We ran r2SCAN+rVV10 on the reaction Al(CH3)3(g) → Al(CH3)2* + CH3* (dissociative adsorption) at two neighbouring atoms of a step's edge (bare Si and bare Si) on H-precovered 4H-SiC(000-1) surface with bilayer steps, bare only where the reaction needs open sites (surface supercell of 2.62 nm²) and found that its length of the new Al-Si bond in the product is 2.46 Å and its length of the new C-Si bond in the product is 1.90 Å.
When the reaction Al(CH3)3(g) → Al(CH3)2* + CH3* (dissociative adsorption) at two bonded surface atoms (bare Si and bare Si) on H-terminated Si(110) except at the reaction site (surface supercell of 1.25 nm²) is calculated with r2SCAN+rVV10, the length of the new Al-Si bond in the product is 2.48 Å and the length of the new C-Si bond in the product is 1.89 Å.